Calculated properties

[r²SCAN on r²SCAN+rVV10 geometries] hydrogenated amorphous silicon carbon nitride (SiCN:H) with 21 at.% H (model composition Si46N32C26H28), one triplet O2 molecule, one cell's bottleneck, 8 Si/4 C/4 N ring, center 1.68 Å from nearest pristine-glass atom, min. contact 1.87 Å (O–H) (remark: not checked against measurements; the glass is a bond-switching model; the search can miss sites where the gas takes an electron or reacts; for the intact gas, which may also react with the glass): activation energy of permeability (peak of the lowest-barrier path across the glass, gas-phase reference) = 1.41 eV, activation energy for diffusion, from the most stable site to the top of the easiest path through the glass = 1.50 eV
[HSE06-D3(BJ)//r²SCAN+rVV10] methyl-functionalized amorphous SiO2 (model of SiOCH) with 2.8 Si-CH3/nm² and 1.4 OH/nm², reaction O-H* + BCl3 → O-BCl2* + HCl, 1.45 nm² supercell (remark: r2SCAN+rVV10 missed its lab check on barriers; one patch of a glass that a learned potential made; the slab may have a lower form): surface reaction barrier starting from the adsorbed state = 0.64 eV, transition-state level, with the zero of energy at the separated reactants = 0.12 eV